With r2SCAN, we obtain for Pt3CuZn4 (space group I4/mmm) a real part of the dielectric function at 633 nm of -9.0 and an imaginary permittivity ε″ at 633 nm of 12.
With r2SCAN, we obtain for Ti4Ta2Mo (space group P-1) a second-order elastic constant C11 of 226 GPa, a second-order elastic constant C12 of 109 GPa, a second-order elastic constant C13 of 97.0 GPa, a second-order elastic constant C22 of 215 GPa, a second-order elastic constant C23 of 126 GPa and a second-order elastic constant C33 of 225 GPa.
With HSE06, we obtain for CsPb2PuBr8 (space group P2/m) a theoretical energy gap of 3.29 eV.
Calculations on Hf2CoGa (space group P21/m) with r2SCAN yield an average Bader volume of Hf of 15.0 Å³, an average Bader volume of Co of 18.7 Å³ and an average Bader volume of Ga of 20.4 Å³.
With r2SCAN, we obtain for PrV2Al20 (space group Fd-3m) a dNN(V–Al) of 2.56 Å, a shortest Al–Al bond length of 2.69 Å and a dNN(Pr–Al) of 3.13 Å.
With r2SCAN, we obtain for HfZr5Ti2 (space group Immm) a density of electronic states at εF of 1.07 per eV per atom.
Calculations on La6ZnIn5 (space group Cmmm) with r2SCAN yield a dip position in the reflection spectrum of 650 nm and a R at the reflectance dip of 56 %.
With r2SCAN, we obtain for Sc4MgCu5 (space group P4/mmm) a 3d orbital population per Sc atom (occupied states) of 2.0, a centre of gravity of the occupied Sc 3d states with respect to the Fermi energy of -1.93 eV, a 3d orbital population per Cu atom (occupied states) of 9.7 and a centre of gravity of the occupied Cu 3d states with respect to the Fermi energy of -3.33 eV.
With r2SCAN + spin-orbit coupling, we obtain for Cs2HgTe2 (space group I4/mmm) a valence-band spin-splitting energy of 0.00 meV, an α (VB spin splitting) of 0.00 eV Å, a spin-orbit-induced spin splitting in the conduction band of 0.00 meV and a conduction band spin splitting parameter αc of 0.00 eV Å.
Calculations on Na3IBr2 (space group Immm) with r2SCAN+rVV10 yield a theoretical smallest direct band-gap energy Eg,dir of 4.37 eV and a theoretical band-gap energy (incl. SOC) of 4.20 eV.
Calculations on RbCaCuH4 (space group P21/m) with r2SCAN yield a second-order elastic constant C46 of -0.2 GPa.
Calculations on BiAuO2 (space group P21/m) with r2SCAN + spin-orbit coupling yield a valence-band spin-splitting energy of 0.00 meV, an α (VB spin splitting) of 0.00 eV Å, a spin-orbit-induced spin splitting in the conduction band of 0.00 meV and a conduction band spin splitting parameter αc of 0.00 eV Å.